{"formula": "C4O8N8Cl4", "sg": "P21/c, #14", "xc": "r2SCAN+rVV10", "mean Bader charge on carbon atoms [e]": 0.86, "mean Bader charge on oxygen atoms [e]": -0.42, "mean Bader charge on nitrogen atoms [e]": -0.04, "mean Bader charge on chlorine atoms [e]": 0.07}